First-principles data

compound  system  theory  result
first-TS structure for aqueous H2O2 etching of the Ti-O bond in Ti(OH)F2-OTi(OH)3, modelling TiO2, with the O-O bond of H2O2 intact  3 further explicit waters, etchant at 1 mol/L, a path on which the metal first binds the new group; at this point: Ti-O forms  ωB97M-V/SMD//B3LYP-D4  WBI(Ti–O_leaving) 0.75; IAO partial charge of the central Ti 1.57 e; IAO atomic charge on the departing O atom -0.71 e; Wiberg index of the developing Ti···O bond 0.04
intermediate minimum along the reaction coordinate for Ti–O scission by HCl in the water-solvated TiO2 model cluster Ti(OH)F2-OTi(OH)3  3 further explicit waters, etchant at 1 mol/L, its parts already together, a path on which the metal first binds the new group; at this point: with the bond whole and a new group other than water on the metal  ωB97M-V/SMD//B3LYP-D4  WBI(Ti–O_leaving) 0.46; IAO partial charge of the central Ti 1.48 e; IAO atomic charge on the departing O atom -0.78 e; WBI of the newly formed Ti–Cl bond 0.71
second intermediate state on the reaction path for Ti–O bond rupture by HF in water-solvated Ti(OH)3-OTi(OH)3 (cluster model for TiO2)  no further explicit waters, etchant at 1 mol/L, a path on which the metal first binds the new group; at this point: with the bond whole and a new group other than water on the metal  ωB97M-V/SMD//B3LYP-D4  WBI(Ti–O_leaving) 0.25; IAO partial charge of the central Ti 1.56 e; IAO atomic charge on the departing O atom -0.78 e; WBI of the newly formed Ti–F bond 0.70
transition state in the aqueous cleavage of the Ti-O bond of Ti(OSiH3)2(OH)-OSiH3 (a cluster model of a silicate of Ti) by acid hydrolysis with H3O⁺  3 further explicit waters, etchant at 1 mol/L, hydrolysis; at this point: Ti-O breaks  ωB97M-V/SMD//B3LYP-D4  WBI(Ti–O_leaving) 0.04; IAO partial charge of the central Ti 1.50 e; IAO atomic charge on the departing O atom -0.87 e
TiF3-OSi(OH)3 (solvent: water)  starting species, no attack yet on the dash-marked bond  ωB97M-V/SMD//B3LYP-D4  WBI(Ti–O_leaving) 1.07; IAO partial charge of the central Ti 1.73 e; IAO atomic charge on the departing O atom -0.83 e; HOMO energy level (E_HOMO) -11.649 eV; LUMO eigenvalue (state may have diffuse character) -0.108 eV